AuSnF₆ (#2), 197Au Mössbauer parameters / r2SCAN+rVV10 / Au quadrupole splitting: -2.90 mm/s / electric field gradient Vzz at Au: -27.3 ×10²¹ V/m² / asymmetry parameter of the electric field gradient at Au: 0.04